DFT results

Within r²SCAN+rVV10 with HSE06 band edges, a S(Sn) center in Pt2 S6 Sn1 (No. 12) (remark: further charges may be stable) is found to have a (2+/+) double donor level above the valence band of 0.00 eV, a (2+/+) double donor level below the conduction band of 1.93 eV, a (+/0) donor level above the valence band of 0.42 eV and a donor ionization energy (+/0) of 1.51 eV.
Within HSE06, a V(La) center in weberite-type La3TaO7 (No. 63) (Wyckoff position 4a (0, 0, 0)) (remark: By its imaginary polar vibration the perfect crystal would distort at 0 K, and these numbers are for the undistorted form) is found to have a (3+/2+) triple donor level above the valence band of 0.67 eV and a (3+/2+) triple donor level below the conduction band of 4.33 eV.
Within DD-RSH-CAM, O vacancy in Sr2GaSbO6 (I4/m) (site 4e at 0 0 0.25) (remark: further charges may be stable) is found to have a (2+/0) transition level above the valence band of 3.42 eV and a (2+/0) transition level below the conduction band of 1.20 eV.
Within PBE0, Sc on Al's site next to Y on Al's site in wurtzite AlN (P63mc) is found to have a (+/0) donor level above the valence band of 0.47 eV and an acceptor ionization energy (0/−) of 5.75 eV.
Within HSE06, a Li(Sr) center in F1 P1 Sr1 Zn1 (No. 129) is found to have an acceptor ionization energy (0/−) of 0.05 eV and a (0/−) acceptor level below the conduction band of 1.66 eV.
Within r2SCAN, a nearest-neighbor V(Si)–H(i) pair in 4H-SiC (No. 186) (remark: v_Si–H_i(+1) can rearrange into a lower defect; v_Si–H_i can rearrange into a lower defect; at or just beyond a band edge in HSE06) is found to have a (+/0) donor level above the valence band of -0.19 eV.
Within DD-RSH-CAM, a V(Ag) center in Ag1 Ga1 O4 Zn2 (No. 121) (remark: further charges may be stable) is found to have an acceptor ionization energy (0/−) of 1.09 eV and a (0/−) acceptor level below the conduction band of 1.62 eV.
A Te(Sb) center in schafarzikite-type ZnSb2O4 was studied in DD-RSH-CAM (remark: further charges may be stable), where its (+/−) transition level above the valence band equals 3.39 eV, its (+/−) transition level below the conduction band equals 0.96 eV, its (−/3−) transition level above the valence band equals 3.85 eV and its (−/3−) transition level below the conduction band equals 0.50 eV.
A Mg(La) center in Al1 La1 O3 (No. 63) (8e site (0.33, 0, 0)) was studied in DD-RSH-CAM, where its acceptor ionization energy (0/−) equals 2.42 eV and its (0/−) acceptor level below the conduction band equals 5.38 eV.
Within DD-RSH-CAM, interstitial H in GeSeS (P21/c) is found to have a (+/−) transition level above the valence band of 2.26 eV and a (+/−) transition level below the conduction band of 0.93 eV.
Within HSE06, a H(i) center in Al1 Ba2 Se5 Y1 (No. 2) is found to have a (+/−) transition level above the valence band of 1.77 eV and a (+/−) transition level below the conduction band of 0.76 eV.
O vacancy in LaTa3O9 (Pnma) (site 8d at 0.03 0.03 0.16) was studied in r²SCAN with HSE06 band edges, where its (2+/0) transition level above the valence band equals 3.62 eV and its (2+/0) transition level below the conduction band equals 0.68 eV.
Within DD-RSH-CAM, a v(O) center in Bi1 Mg1 O5 V1 (No. 14) (4e site (0.24, 0.03, 0.98)) (remark: further charges may be stable) is found to have a (2+/0) transition level above the valence band of 3.34 eV and a (2+/0) transition level below the conduction band of 2.30 eV.
A N(S) center in 1T-ZrS2 was studied in r²SCAN+rVV10 with HSE06 band edges, where its acceptor ionization energy (0/−) equals 0.02 eV and its (0/−) acceptor level below the conduction band equals 1.65 eV.
A V(O) center in Be1 Cd2 O3 (No. 36) (Wyckoff position 4a (0, 0.41, 0.16)) was studied in HSE06 (remark: further charges may be stable), where its (2+/+) double donor level above the valence band equals 1.82 eV, its (2+/+) double donor level below the conduction band equals 0.33 eV, its (+/0) donor level above the valence band equals 1.94 eV and its donor ionization energy (+/0) equals 0.20 eV.
Within r²SCAN with HSE06 band edges, N vacancy in Sr2O(CN2) (R-3m) (remark: further charges may be stable) is found to have a (+/0) donor level above the valence band of 3.86 eV, a donor ionization energy (+/0) of 1.05 eV, an acceptor ionization energy (0/−) of 4.41 eV, a (0/−) acceptor level below the conduction band of 0.50 eV, a (−/3−) transition level above the valence band of 4.88 eV and a (−/3−) transition level below the conduction band of 0.03 eV.